crystal, symmetry, case, functional, "nearest-neighbour Zn–O distance, charge state -2 [Å]"
alpha-tellurium(IV) oxide, P4_12_12, Zn(i) defect, DFT-HSE06, 1.92